Calculated properties

With MACE-MPA-0+D3(BJ) (machine-learned potential), we obtain for CdHgZn5O7 in #160 a V/N of 13 A^3/atom.
Calculations on LuY2Cu in #123 with SevenNet-0 (machine-learned potential) yield a Voigt–Reuss–Hill shear modulus of 12.87 GPa, a Young's modulus (Voigt–Reuss–Hill average) of 35.81 GPa, an elastic tensor component C11 of 78.72 GPa, an elastic tensor component C12 of 49.46 GPa, an elastic tensor component C13 of 43.87 GPa and an elastic tensor component C33 of 68.15 GPa.
Calculations on RbCsSc2S4 in #187 with PET-OMAD-S (machine-learned potential) yield an elastic tensor component C44 of 31.46 GPa, a Poisson's ratio (Hill) of 0.241, a longitudinal wave velocity of the polycrystalline aggregate of 4.991 km s⁻¹, a polycrystalline transverse sound velocity of 2.913 km s⁻¹ and a Debye temperature from elastic wave velocities of 333.1 K.
Calculations on Ga2AlN2P in #156 with PET-OMAD-S (machine-learned potential) (remark: without LO-TO splitting) yield a highest phonon wavenumber at q = 0 (without LO–TO splitting) of 627 1/cm.